DFT results

formula; system; functional; computed band gap Eg [eV]
Sc2SeTe2; sheet, -1.2% uniaxial strain in its plane, at right angles to a shortest lattice vector; PBEsol; 0.4